Calculated properties

1. Pd2B [Pnnm]: GAM electronic DOS in a window of about ±0.4 eV centered on the Fermi energy 0.263 states/eV per atom
2. Au12CuIn3 [P4/mmm], Sn substituting for In (site 1 of 2), 1 in 6: r²SCAN+SOC electronic DOS in a window of about ±0.4 eV centered on the Fermi energy 0.321 states/eV per atom
3. alpha-tin monoxide [P4/nmm, tetragonal], Ge atom occupying a Sn lattice site, 1-in-16 replacement: DFT-LDA electronic DOS in a window of about ±0.4 eV centered on the Fermi energy 0.055 states/eV per atom
4. L12 AgPt3 [Pm-3m, cubic], Li atom occupying a Pt lattice site, 1-in-24 replacement: optB88-vdW electronic DOS in a window of about ±0.4 eV centered on the Fermi energy 0.872 states/eV per atom
5. MgPd2Ag [P4/mmm], neutral Mg vacancy, 32-atom cell: rev-vdW-DF2 electronic DOS in a window of about ±0.4 eV centered on the Fermi energy 0.422 states/eV per atom
6. CrNTi [P4/nmm, tetragonal], neutral Cr vacancy defect, 24-atom supercell: r²SCAN+rVV10 (remark: doubtful) electronic DOS in a window of about ±0.4 eV centered on the Fermi energy 0.405 states/eV per atom, electron spin polarization in an energy window around EF -3.38 %, M_tot per cell 2.512 μB, largest on-site spin moment 1.998 μB
7. AuMnNiPd [I-4m2, tetragonal], Ag atom occupying a Ni lattice site, 1-in-8 replacement: r2SCAN meta-GGA (remark: doubtful) electronic DOS in a window of about ±0.4 eV centered on the Fermi energy 0.627 states/eV per atom, electron spin polarization in an energy window around EF -7.82 %, largest on-site spin moment 4.211 μB
8. BS3Te4Y8 [R-3m, rhombohedral], neutral Te vacancy defect (site 1 of 2), 32-atom supercell: r2SCAN meta-GGA electronic DOS in a window of about ±0.4 eV centered on the Fermi energy 0.387 states/eV per atom
9. HfSe3TeZr [P-3m1, trigonal]: r²SCAN+D3(BJ) electronic DOS in a window of about ±0.4 eV centered on the Fermi energy 0.186 states/eV per atom
10. Ti3IrCo2 [P4/mmm], Pd substituting for Co, 1 in 8: GGA-PBEsol (remark: doubtful) electronic DOS in a window of about ±0.4 eV centered on the Fermi energy 1.027 states/eV per atom, electron spin polarization in an energy window around EF 1.98 %, M_tot per cell 0.982 μB, largest on-site spin moment 0.831 μB
11. In4GaAsSb4 [R3m], neutral As interstitial, 30-atom cell: MVS (remark: doubtful: a missing or small moment may come from starting with too little spin, or none) electronic DOS in a window of about ±0.4 eV centered on the Fermi energy 0.108 states/eV per atom
12. MoAl12 [Im-3], neutral Al interstitial, 52-atom cell: r2SCAN meta-GGA (remark: doubtful) electronic DOS in a window of about ±0.4 eV centered on the Fermi energy 0.299 states/eV per atom
13. Ti3Zn3N [Fd-3m], S substituting for N, 1 in 4: r2SCAN meta-GGA electronic DOS in a window of about ±0.4 eV centered on the Fermi energy 0.664 states/eV per atom
14. CuLaPdY [F-43m, cubic], Li atom occupying a Cu lattice site, 1-in-8 replacement: r²SCAN+rVV10 electronic DOS in a window of about ±0.4 eV centered on the Fermi energy 0.692 states/eV per atom
15. Co2PdSi2 [P4/mbm, tetragonal], Bi atom occupying a Si lattice site, 1-in-12 replacement: optB88-vdW electronic DOS in a window of about ±0.4 eV centered on the Fermi energy 0.554 states/eV per atom
16. La2Zn7Ga [P-4m2]: rev-vdW-DF2 electronic DOS in a window of about ±0.4 eV centered on the Fermi energy 0.574 states/eV per atom
17. Se4TaZr [P-3m1, trigonal], Br atom occupying a Se lattice site (next to 3 Ta), 1-in-16 replacement: r²SCAN+D3(BJ) electronic DOS in a window of about ±0.4 eV centered on the Fermi energy 0.308 states/eV per atom
18. MoNb3Ru2 [P4/mmm, tetragonal]: r2SCAN meta-GGA electronic DOS in a window of about ±0.4 eV centered on the Fermi energy 0.821 states/eV per atom
19. IrPtSi2Zr2 [Pmn21, orthorhombic], neutral Zr-on-Ir antisite defect, 24-atom supercell: GGA-PBEsol electronic DOS in a window of about ±0.4 eV centered on the Fermi energy 0.498 states/eV per atom
20. MgN5Zr4 [I4/m, tetragonal], C atom occupying a N lattice site (next to 2 Mg and 4 Zr), 1-in-15 replacement: BEEF-vdW electronic DOS in a window of about ±0.4 eV centered on the Fermi energy 0.234 states/eV per atom
21. YPt2Cu [I4/mmm], Lu substituting for Y, 1 in 8: r2SCAN meta-GGA electronic DOS in a window of about ±0.4 eV centered on the Fermi energy 0.319 states/eV per atom
22. IrCuAl6 [P4/mmm], neutral Ir vacancy, 32-atom cell: r²SCAN+rVV10 electronic DOS in a window of about ±0.4 eV centered on the Fermi energy 0.347 states/eV per atom
23. Br6Na3V [C2, monoclinic]: GGA-PBEsol electronic DOS in a window of about ±0.4 eV centered on the Fermi energy 0.409 states/eV per atom, electron spin polarization in an energy window around EF 100 %, largest on-site spin moment 1.888 μB
24. TaNbMoP3 [P3m1], W substituting for Ta, 1 in 4: DFT-LDA electronic DOS in a window of about ±0.4 eV centered on the Fermi energy 0.382 states/eV per atom
25. Cu2Sb-type MnAlGe [P4/nmm], Sn substituting for Ge, 25% Sn: WC electronic DOS in a window of about ±0.4 eV centered on the Fermi energy 0.528 states/eV per atom, electron spin polarization in an energy window around EF -41.18 %, M_tot per cell 6.599 μB, largest on-site spin moment 1.668 μB
26. CoMoRu5 [P3m1, trigonal], W atom occupying a Mo lattice site (next to 3 Co, 6 Mo and 3 Ru), 25% W substitution: r2SCAN meta-GGA electronic DOS in a window of about ±0.4 eV centered on the Fermi energy 0.920 states/eV per atom, electron spin polarization in an energy window around EF -5.64 %, M_tot per cell 6.055 μB, largest on-site spin moment 1.783 μB
27. Mg6SrZn4 [P-6m2, hexagonal], neutral Zn vacancy defect (8-fold site), 33-atom supercell: HSE06 hybrid DFT electronic DOS in a window of about ±0.4 eV centered on the Fermi energy 0.346 states/eV per atom
28. In4Ir3Rh [I4/mmm, tetragonal], neutral N at an interstitial site, 32-atom supercell: DFT-LDA electronic DOS in a window of about ±0.4 eV centered on the Fermi energy 0.526 states/eV per atom
29. TiIrCo6 [P4/mmm], neutral Co-on-Ir antisite, 32-atom cell: GGA-PBEsol electronic DOS in a window of about ±0.4 eV centered on the Fermi energy 1.403 states/eV per atom, electron spin polarization in an energy window around EF -10.46 %, M_tot per cell 22.05 μB, largest on-site spin moment 1.786 μB
30. CuAl2-type iron digermanide, Sn atom occupying a Fe lattice site, 1-in-8 replacement: BLYP electronic DOS in a window of about ±0.4 eV centered on the Fermi energy 0.574 states/eV per atom, electron spin polarization in an energy window around EF -15.01 %, M_tot per cell 9.711 μB, largest on-site spin moment 1.813 μB
31. Bi4SeS [P-3m1], Te substituting for Se, 1 in 6: BLYP electronic DOS in a window of about ±0.4 eV centered on the Fermi energy 0.501 states/eV per atom
32. BGeNb2 [P63/mmc, hexagonal]: rMS-RPBEl (remark: doubtful) electronic DOS in a window of about ±0.4 eV centered on the Fermi energy 0.458 states/eV per atom